First-principles data

According to PBEsol ΔSCF on r²SCAN+rVV10 geometries, an F atom (bonded to 3 Mg of the surface) of reacted XeF2 (split into Xe (with no bond to the surface) and 2 × F (on Mg)) on clean MgO(100) (coverage 0.71 per nm²) (remark: not checked against measurements; other products may be lower) has a ΔBE(F 1s) vs. F bonded to Xe in XeF2(g) of -2.05 eV.

At the r²SCAN ΔSCF on r²SCAN+rVV10 geometries level, an F atom (bonded to S, and to Al of the surface) of intact adsorbed SF4 on bare alpha-Al2O3 (0001) (coverage 0.73 per nm²) (remark: not checked against measurements; partly dissociated, with a bond stretched by over 18%; at best metastable, as a reacted form is lower; less sure, as electrons probably drifted into a level that the hole pulls down) shows a F 1s core-level binding energy shift ΔEB referenced to F in the 1.66 Å F–S bond of the free SF4 molecule of -0.07 eV and a final-state (screening) part of the F 1s shift (relative to F bonded to S in gaseous SF4, 1.66 Å from its heavy neighbour) of -1.82 eV.

At the r²SCAN ΔSCF on r²SCAN+rVV10 geometries level, an F atom (in C5H4F3O2, which has no bond to the surface; bonded to C; one of 3 alike) of reacted trifluoroacetylacetone (enol) (split into C5H4F3O2 (with no bond to the surface) and H (on N)) on (0001)-oriented β-Si3N4 with surface concentrations of 6.0 × 10¹⁴ NH2/cm² and 6.0 × 10¹⁴ NH/cm² (coverage 0.67 per nm²) (remark: not checked against measurements; other products may be lower) shows a core-level F 1s binding-energy shift (relative to F bonded to C in gaseous Htfac) of -2.14 eV, an initial-state part of the F 1s shift (relative to F bonded to C in gaseous Htfac) of -1.06 eV and a final-state (screening) part of the F 1s shift (relative to F bonded to C in gaseous Htfac) of -1.08 eV.

According to PBEsol ΔSCF on r²SCAN+rVV10 geometries, an F atom (bonded to C; one of 3 alike) of intact adsorbed hexafluorobutadiene on clean Mo(110) surface (coverage 0.89 per nm²) (remark: not checked against measurements; at best metastable, as a reacted form is lower) has a ΔEB(F 1s) + Φ(adsorbate-free surface), relative to the average over 3 F bonded to C in gaseous C4F6 of -3.65 eV.

According to RPBE ΔSCF on r²SCAN+rVV10 geometries, an F atom (bonded to Ta of the surface) of reacted CF (split into C (on N and Ta) and F (on Ta)) on bare cubic TaN(100), distorted (coverage 0.65 per nm²) (remark: not checked against measurements; the thin slab distorts; the surface is metastable, as it has a lower form; the slab is probably too thin, so it may be 0.4 eV off; other products may be lower) has a F 1s BE shift (after adding the work function of the surface without adsorbates, reference: F attached to H in HF vapor) of -6.87 eV.